Compound & Symmetry & System & Functional & Result & measured \\
\hline
spinel MgTi$_2$O$_4$ & - & -1.6% biaxial strain parallel to (001) & r2SCAN & density 4.090 g/cm³; mean distance to the nearest neighbour 1.968 Å; shortest distance from Ti to its first shell of neighbours 2.038 Å; longest distance from Ti to its first shell of neighbours 2.052 Å; strain normal to the (001) plane 1.875 % & unstrained MgTi2O4 (spinel, Fd-3m): density = 4.05 g/cm³ (pycnometry) \\
Al$_3$NbO$_7$ & Cmmm & - & PBE & density 4.050 g/cm³; mean distance to the nearest neighbour 1.895 Å; lattice constant a 6.333 Å; lattice constant b 9.772 Å; lattice constant c 3.788 Å; mean distance from the Al site to its first shell of neighbours 2.161 Å & - \\
Cs$_2$Ge$_2$Cl$_3$Br$_3$ & P$\bar{4}$m2 & - & PBE & density 3.803 g/cm³; mean distance to the nearest neighbour 2.946 Å; lattice constant a 5.494 Å; lattice constant c 10.96 Å; mean distance from the Ge site to its 6 nearest neighbours 2.744 Å & - \\
cubic CaNbO$_3$ & - & - & PBE & density 4.621 g/cm³; mean distance to the nearest neighbour 2.177 Å; lattice constant a 4.021 Å; mean distance from the Ca site to its 12 nearest neighbours 2.844 Å & - \\
PbSnO$_3$ & P4mm & - & LDA & density 9.270 g/cm³; mean distance to the nearest neighbour 2.120 Å; lattice constant a 4.042 Å; lattice constant c 4.099 Å; mean distance from the Sn site to its 5 nearest neighbours 2.028 Å & PbSnO3 (phase not stated): density = 8.1 g/cm³ \\
Hg$_5$S$_3$SeTe & Imm2 & - & r2SCAN & density 7.580 g/cm³; mean distance to the nearest neighbour 2.629 Å; lattice constant a 4.351 Å; lattice constant b 4.351 Å; lattice constant c 30.22 Å; mean distance from the Hg site to its 4 nearest neighbours 2.651 Å & - \\
MnCoPd$_3$Cu$_3$ & P$\bar{4}$m2 & - & PBE & density 9.529 g/cm³; mean distance to the nearest neighbour 2.623 Å; lattice constant a 3.800 Å; lattice constant c 7.528 Å; mean distance from the Cu site to its 12 nearest neighbours 2.663 Å & - \\
D019 Zr$_3$Al & - & - & r2SCAN & density 5.923 g/cm³; mean distance to the nearest neighbour 3.015 Å; lattice constant a 6.203 Å; lattice constant c 5.059 Å; mean distance from the Zr site to its 12 nearest neighbours 3.106 Å & Zr3Al (Pm-3m): density = 5.971 g/cm³ (X-ray density) \\